Simulation summary

r2SCAN run on TaNiSi (Pnma, #62) finished: density = 11.19 g/cm³, cohesive energy = 6.47 eV/atom, states at Fermi level = 0.53 per eV per atom
r2SCAN run on RhIrPt (I4mm) finished: volume = 14 Å³ per atom
r2SCAN+U run on KDy2NiO5 (Pnma, #62) finished: density = 7.06 g/cm³, energy above competing phases = 36 meV/atom
r2SCAN run on BN (boron nitride) (Fmm2, #42) finished: magnetic moment = 0.0 μB per atom
r2SCAN run on LaPt2Si (Cmcm, #63) finished: magnetic moment = 0.0 μB per atom
PBE run on K2NbVF6 (Fm-3m) finished: volume = 16 Å³ per atom
r2SCAN run on Sc2Rh5PdB2 (P4/mmm, #123) finished: density = 8.79 g/cm³, energy above competing phases = 7 meV/atom, states at Fermi level = 0.51 per eV per atom
PBE run on Ag2GaBS4 (I-4) finished: formation energy = -0.4 eV per atom
r2SCAN run on CuMn7O12 (Imm2) finished: volume = 10 Å³ per atom
r2SCAN+U run on Co8O2(AsO6)(AsO4)2 (P-1, #2) finished: volume = 11 Å³ per atom
r2SCAN run on LiCoCl3 (R3c) finished: largest atomic moment = 2.57 μB, magnetisation = 0.00 T, lead of parallel spins over the best other order = -43 meV per magnetic atom
r2SCAN run on LaPt2Sn2 (C2/m, #12) finished: density = 10.94 g/cm³, energy above competing phases = 83 meV/atom, cohesive energy = 5.27 eV/atom, states at Fermi level = 0.50 per eV per atom
r2SCAN run on Pb2BiSbO6 (R-3, #148) finished: electronic permittivity by r2SCAN = 6.05
r2SCAN+rVV10 run on K3TaTe4 (I-43m, #217) finished: formation energy = -0.9 eV per atom
r2SCAN+rVV10 run on CaMgAsH (P4/nmm) finished: magnetic moment = 0.0 μB per atom
r2SCAN+rVV10 run on Cs4MnSeCl4 (P-4m2, #115) finished: volume = 32 Å³ per atom
r2SCAN+rVV10 run on CsBiTe2 (R-3m) finished: density = 6.14 g/cm³, energy above competing phases = -25 meV/atom, cohesive energy = 2.83 eV/atom
r2SCAN+U run on MnO(OH)2 (manganese(IV) oxyhydroxide) (P1, #1) finished: magnetic moment = 0.0 μB per atom
r2SCAN+rVV10 run on K11Nb11V6O48 (P-3m1) finished: density = 3.88 g/cm³, cohesive energy = 6.02 eV/atom
r2SCAN run on Mg2AlB2 (P-6m2, #187) finished: volume = 14 Å³ per atom
r2SCAN run on ordered Mg0.5Zn0.5MnIr2 (P4/mmm, #123) finished: largest atomic moment = 3.56 μB, magnetisation = 0.00 T, size of the spin polarisation at Fermi level = 0.0 %, lead of parallel spins over the best other order = -151 meV per magnetic atom
r2SCAN run on Ba2SrWO6 (C2/m, #12) finished: density = 6.73 g/cm³, energy above competing phases = -37 meV/atom, cohesive energy = 6.08 eV/atom
r2SCAN+rVV10 run on NaTaF4 (P2_1/c, #14) finished: largest atomic moment = 0.73 μB, magnetisation = 0.00 T, lead of parallel spins over the best other order = -28 meV per magnetic atom
HSEsol run on TlAlSe2 (I-42d, #122) finished: calculated least direct gap = 2.77 eV, density = 5.93 g/cm³, energy above competing phases = 54 meV/atom